Simulation summary

CrB-type GaLa / DFT-PBEsol / D(E) averaged from about 0.2 eV below to about 0.2 eV above EF: 0.956 states/eV per atom / mean magnitude of the group velocity on the Fermi surface: 2.312 10⁵ m/s
CsBr3(001) surface [Pnma], film thickness 14.3 Å / DFT-PBEsol / ionization potential (IP): 6.41 eV
Zn2YBaGe2(11-20) surface [P-3m1], film thickness 8.5 Å / optPBE-vdW / D(E) averaged from about 0.2 eV below to about 0.2 eV above EF: 0.690 states/eV per atom
Ba2Pd4SbBi3 [C222], Cd_Pd (site 2 of 3), 1/12 substitution / DFT-PBEsol / D(E) averaged from about 0.4 eV below to about 0.4 eV above EF: 0.475 states/eV per atom
HfS3 [P21/m], Mo substituting for Hf, 1 in 8 / OFR2 (remark: doubtful: it includes the strain energy of another functional's geometry) / substitutional energy: 3.62 eV
ordered Hf0.25Zr0.5Ti0.25N [I-4m2], neutral Va_N (next to 1 Hf, 2 Ti and 3 Zr), 32-atom supercell, elemental reference states / DFT-PBEsol / E_f: 3.19 eV
FeTi4(100) surface [I4/m], film thickness 10.6 Å / OFR2 (remark: doubtful: it includes the strain energy of another functional's geometry) / γ_surf: 2.39 J m-2
ULiN2(001) surface [I4_1/amd], film thickness 13.8 Å / PBEsol+SOC (remark: doubtful) / magnetization M: 0.14 μB per atom
Ga6PSb4As [C2] / PET-OMat-S (machine-learned potential) / mean atomic volume: 27.2 Å³ per atom
SnIn4Te5(100) surface [I4/mmm], film thickness 6.6 Å / DFT-HSE06 / work function: 4.64 eV
RbCrSnSe4 [Pm], neutral Se vacancy (site 1 of 4), 28-atom cell, from the pure elements / r2SCAN+rVV10 (remark: doubtful: the cells may differ in a second way, such as a distortion that only some of them made, so their differences needn't come from the stated change) / E_f: 1.81 eV
CrFe3Ir4 [I4/mmm] / DFT-r2SCAN (remark: doubtful: it includes the strain energy of another functional's geometry) / formation energy from the elements: -0.09 eV atom⁻¹
AlIn6As6Sb [R3m], neutral Va_As (site 2 of 6), 42-atom supercell / DFT-HSE06 / calculated E_gap (HOMO-LUMO): 0.000 eV
CeCu2In [Fm-3m], neutral In vacancy, 32-atom cell / DFT-HSE06 (remark: doubtful: the run may have ended in a false, metastable or unconverged electronic or spin state) / D(E) averaged from about 0.4 eV below to about 0.4 eV above EF: 0.480 states/eV per atom / spin polarization around the Fermi energy: 6.57 % / M_tot per cell: 6.469 μB
ordered AlP0.2Sb0.4As0.4 [Cm] / PET-MAD-S 1.6 (machine-learned potential) / formation energy from the elements: -0.46 eV atom⁻¹
PtTi6Ge2 [P-62m] / DFT-PBEsol / c33: 176.1 GPa / c44: 90.78 GPa / νH: 0.297 / speed of sound (longitudinal, polycrystalline): 5.774 km/s / polycrystalline shear wave velocity: 3.103 km/s / Debye temperature from elastic constants: 409.1 K